Computed values

Crystal	Space group	System	Theory	Work function [eV]
Ni₄NbAs₂	P4₂/mnm	(210) surface plane, NSP calculation	r2SCAN	4.2
Nb2B	I4/mcm	(101) surface	r2SCAN	3.4